| Crystal | System | Theory | Result |
|---|---|---|---|
| transition structure for the gas-phase conversion of CH3CH2SH and Si(OCH3)(OSiH3)3 into CH3OH and Si(OSiH3)3(SCH2CH3) | singlet path; second reactant: a molecular model of a methoxy group; surface modeled: silica | ωB97X-D3(BJ) | r(Si–S) for the bond being formed 2.46 Å; Mayer bond order of the developing silicon–sulfur bond 0.69 |
| gaseous Si(SH)4 | - | PBE0-D3(BJ) | d_Si-S (central atom-ligand bond) 2.127 Å; intrinsic atomic orbital charge on the central Si 0.80 e; q(Si) of the central atom from Bader analysis 2.69 e |